wurtzite GaN (P63mc), Cd on Ga's site next to Si on Ga's site, charge +1, spin 1/2, about C1 symmetry, nucleus: N with 3 Ga at 1.90 to 1.93 Å and 1 Cd at 2.13 Å, 3.53 Å from the atom with the most spin by HSE => principal component of A(¹⁴N) with the smallest absolute value -1.30 MHz, ¹⁴N principal hyperfine coupling constant (middle by magnitude) -1.32 MHz, largest-magnitude principal value of the ¹⁴N hyperfine tensor 10.5 MHz, part of the ¹⁴N hyperfine constant a_iso due to core-electron spin polarization -3.95 MHz
amorphous indium gallium zinc oxide with an atomic ratio of In:Ga:Zn = 3:1:1, O atom (bonded to 3 In; 3.71 Å from the defect) at an O vacancy with one H 2.2 Å away (charge -1; as H on metal; the missing O was bonded to 4 In; the metals nearest to the vacant site are In at 1.8 Å, In at 2.0 Å, In at 2.4 Å, In at 2.6 Å and In at 3.7 Å) by HSE06 on r2SCAN geometries (remark: such values missed their lab check; a learned potential made the glass; it may ionize in a larger cell; metals trap two of the electrons, and in HSE06 such forms are almost never as stable as charge +1) => nuclear quadrupole coupling constant C_Q of ¹⁷O 5.56 MHz
amorphous oxide of In and Zn in the atomic ratio 2:1, O atom (bonded to 2 In and 2 Zn; 2.89 Å from the defect) at interstitial H (charge -1; as a hydroxyl; nearest metals Zn at 2.1 Å, Zn at 2.4 Å, In at 2.7 Å, In at 2.8 Å and In at 2.9 Å) by HSE06 on r2SCAN geometries (remark: such values missed their lab check; a learned potential made the glass; it may ionize in a larger cell; metals trap two of the electrons, and in HSE06 such forms are almost never as stable as charge +1) => nuclear quadrupole coupling constant C_Q of ¹⁷O -1.86 MHz
PbF2 (bulk) (Fm-3m), etch reaction PbF2(s) + HCOOH(g) → PbF(HCOO)(g) + HF(g) by RPBE//r2SCAN+rVV10 (remark: only r2SCAN+rVV10 has a lab check's verdict) => overall reaction energy per atom removed 1.29 eV